compound  symmetry  method  result
copper neptunium bromide (CuNpBr<sub>6</sub>)  C2  r2SCAN+U+rVV10  electron occupation of the 3d subshell per copper atom 9.5; VBM-referenced center of mass of the occupied Cu 3d partial DOS -3.61 eV; electron occupation of the 6d subshell per neptunium atom 2.2; electron occupation of the 5f subshell per neptunium atom 3.9; VBM-referenced center of mass of the occupied Np 5f partial DOS -0.73 eV; electron occupation of the 4p subshell per bromine atom 5.2
silver cobalt fluoride (Ag<sub>3</sub>CoF<sub>7</sub>)  P1  r2SCAN+U  electron occupation of the 4d subshell per silver atom 9.7; VBM-referenced center of mass of the occupied Ag 4d partial DOS -1.72 eV; electron occupation of the 3d subshell per cobalt atom 6.6; VBM-referenced center of mass of the occupied Co 3d partial DOS -5.58 eV; electron occupation of the 2p subshell per fluorine atom 5.7; VBM-referenced center of mass of the occupied F 2p partial DOS -4.02 eV
Li2CuHgF8  C2/m  DFT-r2SCAN  electron occupation of the 3d subshell per copper atom 8.8; VBM-referenced center of mass of the occupied Cu 3d partial DOS -2.95 eV; electron occupation of the 5d subshell per mercury atom 9.5; VBM-referenced center of mass of the occupied Hg 5d partial DOS -5.27 eV; electron occupation of the 2p subshell per fluorine atom 5.6; VBM-referenced center of mass of the occupied F 2p partial DOS -2.79 eV
potassium cerium silver sulfide (K<sub>4</sub>Ce<sub>3</sub>AgS<sub>8</sub>)  R-3m  r2SCAN+rVV10  electron occupation of the 3p subshell per potassium atom 6.0; centre of gravity of the occupied K 3p states with respect to the Fermi energy -13.74 eV; electron occupation of the 4d subshell per silver atom 9.9; centre of gravity of the occupied Ag 4d states with respect to the Fermi energy -2.86 eV; electron occupation of the 5d subshell per cerium atom 2.0; electron occupation of the 4f subshell per cerium atom 1.0
Mo<sub>2</sub>SbO<sub>8</sub>  C2/m  r2SCAN+U+rVV10  electron occupation of the 2p subshell per oxygen atom 4.8; VBM-referenced center of mass of the occupied O 2p partial DOS -4.78 eV
UFe5Si3  P4/mmm  DFT-r2SCAN  electron occupation of the 6d subshell per uranium atom 3.1; centre of gravity of the occupied U 6d states with respect to the Fermi energy -3.16 eV; electron occupation of the 5f subshell per uranium atom 2.9; centre of gravity of the occupied U 5f states with respect to the Fermi energy -0.78 eV; electron occupation of the 3d subshell per iron atom 6.8; centre of gravity of the occupied Fe 3d states with respect to the Fermi energy -2.60 eV
Na3CeCr2Se6  C2/m  DFT-r2SCAN  electron occupation of the 4f subshell per cerium atom 1.3; centre of gravity of the occupied Ce 4f states with respect to the Fermi energy -0.32 eV
Mn<sub>2</sub>CaAsO<sub>4</sub>  C2  r2SCAN+U  electron occupation of the 3d subshell per manganese atom 5.2; VBM-referenced center of mass of the occupied Mn 3d partial DOS -3.58 eV; electron occupation of the 4s subshell per arsenic atom 1.5; VBM-referenced center of mass of the occupied As 4s partial DOS -9.46 eV; electron occupation of the 4p subshell per arsenic atom 2.3; VBM-referenced center of mass of the occupied As 4p partial DOS -4.82 eV
NpNCl  R-3m  r2SCAN+rVV10  electron occupation of the 6d subshell per neptunium atom 1.6; VBM-referenced center of mass of the occupied Np 6d partial DOS -3.97 eV; electron occupation of the 5f subshell per neptunium atom 3.8; VBM-referenced center of mass of the occupied Np 5f partial DOS -1.26 eV; electron occupation of the 2p subshell per nitrogen atom 3.7; VBM-referenced center of mass of the occupied N 2p partial DOS -3.28 eV
Ba3Np2O4N3  P-1  DFT-r2SCAN  electron occupation of the 2p subshell per oxygen atom 4.9; VBM-referenced center of mass of the occupied O 2p partial DOS -3.61 eV; electron occupation of the 2p subshell per nitrogen atom 3.8; VBM-referenced center of mass of the occupied N 2p partial DOS -2.50 eV
Ca<sub>5</sub>Ge<sub>2</sub>As  I4/mcm  DFT-r2SCAN  electron occupation of the 4p subshell per arsenic atom 4.9; VBM-referenced center of mass of the occupied As 4p partial DOS -2.46 eV
Ca2La3N4  C2/m  DFT-r2SCAN  electron occupation of the 5d subshell per lanthanum atom 1.5; VBM-referenced center of mass of the occupied La 5d partial DOS -2.06 eV; electron occupation of the 4f subshell per lanthanum atom 0.2; VBM-referenced center of mass of the occupied La 4f partial DOS -1.61 eV; electron occupation of the 2p subshell per nitrogen atom 4.2; VBM-referenced center of mass of the occupied N 2p partial DOS -1.81 eV
cesium scandium sulfide (Cs<sub>6</sub>ScS<sub>4</sub>)  P6<sub>3</sub>mc  r2SCAN+rVV10  electron occupation of the 5p subshell per cesium atom 6.0; VBM-referenced center of mass of the occupied Cs 5p partial DOS -10.72 eV; electron occupation of the 3d subshell per scandium atom 1.7; electron occupation of the 3p subshell per sulfur atom 5.2; VBM-referenced center of mass of the occupied S 3p partial DOS -3.42 eV
CrO<sub>2</sub>F<sub>2</sub>  C2/m  r2SCAN+rVV10  electron occupation of the 3d subshell per chromium atom 3.9; VBM-referenced center of mass of the occupied Cr 3d partial DOS -2.43 eV; electron occupation of the 2p subshell per oxygen atom 4.1; VBM-referenced center of mass of the occupied O 2p partial DOS -4.71 eV; electron occupation of the 2p subshell per fluorine atom 5.6; VBM-referenced center of mass of the occupied F 2p partial DOS -4.89 eV
americium vanadium oxide (AmVO<sub>4</sub>)  Fddd  DFT-r2SCAN  electron occupation of the 6d subshell per americium atom 1.1; VBM-referenced center of mass of the occupied Am 6d partial DOS -4.63 eV; electron occupation of the 5f subshell per americium atom 6.1; VBM-referenced center of mass of the occupied Am 5f partial DOS -0.60 eV; electron occupation of the 3d subshell per vanadium atom 2.9; VBM-referenced center of mass of the occupied V 3d partial DOS -4.97 eV
intermetallic MnCoRh<sub>4</sub>Ga<sub>2</sub>  P4/mmm  DFT-r2SCAN  electron occupation of the 3d subshell per manganese atom 5.5; centre of gravity of the occupied Mn 3d states with respect to the Fermi energy -2.67 eV; electron occupation of the 3d subshell per cobalt atom 7.5; centre of gravity of the occupied Co 3d states with respect to the Fermi energy -3.10 eV; electron occupation of the 4d subshell per rhodium atom 8.4; centre of gravity of the occupied Rh 4d states with respect to the Fermi energy -2.76 eV
La2CuCoO6  P21/c  r2SCAN+U  electron occupation of the 5d subshell per lanthanum atom 1.1; VBM-referenced center of mass of the occupied La 5d partial DOS -3.09 eV; electron occupation of the 4f subshell per lanthanum atom 0.2; VBM-referenced center of mass of the occupied La 4f partial DOS -2.20 eV; electron occupation of the 3d subshell per copper atom 9.0; VBM-referenced center of mass of the occupied Cu 3d partial DOS -4.67 eV
cesium rubidium copper bromide (Cs<sub>2</sub>RbCu<sub>2</sub>Br<sub>6</sub>)  P-1  r2SCAN+U+rVV10  electron occupation of the 4p subshell per bromine atom 5.6; VBM-referenced center of mass of the occupied Br 4p partial DOS -1.93 eV
TaBa<sub>5</sub>N<sub>4</sub>F<sub>2</sub>  Amm2  DFT-r2SCAN  electron occupation of the 5p subshell per barium atom 5.9; VBM-referenced center of mass of the occupied Ba 5p partial DOS -14.15 eV; electron occupation of the 5d subshell per tantalum atom 2.9; VBM-referenced center of mass of the occupied Ta 5d partial DOS -3.76 eV; electron occupation of the 2p subshell per nitrogen atom 4.5; VBM-referenced center of mass of the occupied N 2p partial DOS -2.95 eV
CsTeF<sub>6</sub>  R-3m  DFT-r2SCAN  electron occupation of the 2p subshell per fluorine atom 5.5; VBM-referenced center of mass of the occupied F 2p partial DOS -4.88 eV
potassium silver cobalt fluoride (K<sub>2</sub>AgCoF<sub>6</sub>)  C2/m  r2SCAN+U  electron occupation of the 3p subshell per potassium atom 6.0; VBM-referenced center of mass of the occupied K 3p partial DOS -12.12 eV; electron occupation of the 4d subshell per silver atom 9.9; VBM-referenced center of mass of the occupied Ag 4d partial DOS -1.23 eV; electron occupation of the 3d subshell per cobalt atom 6.7; VBM-referenced center of mass of the occupied Co 3d partial DOS -5.66 eV
CsCeTeSe  P-3m1  r2SCAN+rVV10  electron occupation of the 5p subshell per cesium atom 6.0; VBM-referenced center of mass of the occupied Cs 5p partial DOS -9.35 eV; electron occupation of the 5d subshell per cerium atom 1.7; electron occupation of the 4f subshell per cerium atom 1.2; VBM-referenced center of mass of the occupied Ce 4f partial DOS -0.28 eV; electron occupation of the 5s subshell per tellurium atom 1.7
protactinium plutonium bromide (PaPuBr<sub>6</sub>)  C2/m  r2SCAN+rVV10  electron occupation of the 6d subshell per protactinium atom 2.0; electron occupation of the 5f subshell per protactinium atom 2.0; centre of gravity of the occupied Pa 5f states with respect to the Fermi energy -1.39 eV; electron occupation of the 6d subshell per plutonium atom 1.5; electron occupation of the 5f subshell per plutonium atom 5.7; centre of gravity of the occupied Pu 5f states with respect to the Fermi energy -0.69 eV
intermetallic CoIr<sub>5</sub>Ga<sub>4</sub>  P4/mmm  DFT-r2SCAN  electron occupation of the 4p subshell per gallium atom 2.2; centre of gravity of the occupied Ga 4p states with respect to the Fermi energy -5.44 eV